Computed values

| formula | space group | system | method | cross-section at the first peak of the C K edge with a whole hole [Mb] |
|---|---|---|---|---|
| Sc4TaC4 | C2/m | element: C, hole: whole | r²SCAN, with a whole hole | 2.132 |